compound & space group & theory & atomic volume [Å3/atom] \\
\hline
monoclinic Ac2C2Te & No. 12 & r²SCAN+rVV10 & 26 \\